First-principles data

hybrid DFT (HSE06) predicts that Zr-site Lu (LuZr) (site 1 of 4) in Zr5Te6 (zirconium telluride) [P-3m1] (1 in every 15 substituted) has a substitution energy of -0.15 eV.